DFT-r2SCAN predicts that an O atom (neighbours In at 2.07 Å (which has 6 O), In at 2.10 Å (5 O), In at 2.12 Å (5 O); 2.43 Å from the defect) at an O vacancy (charge +2; the missing O was bonded to 2 In, 1 Ga and 1 Zn; nearest metals Zn at 2.2 Å, In at 2.5 Å, In at 2.6 Å, Ga at 3.0 Å and Ga at 3.3 Å) in amorphous InGaZnO4 of low density (5.53 g/cm³) (remark: not checked against measurements; a learned potential made the glass; includes a lasting rearrangement of the glass; without the cell's charged background, about 0.2 eV higher per unit of positive charge; with the core hole its sign may differ) has an initial-state oxygen 1s core-electron binding energy minus its mean value in the film without defects of -0.66 eV and an initial-state chemical shift of the O 1s XPS binding energy from the same atom's defect-free value of -0.59 eV.